Computed values

Compound & Symmetry & System & Method & Strain-induced change in total energy [meV per atom] & Average of the two in-plane principal stresses (tension taken as positive) [GPa] \\
\hline
Ba₂SbI & #123 & (001) biaxial strain, ε = +1.6% & revPBE+D3(BJ) & 4.112 & 0.957 \\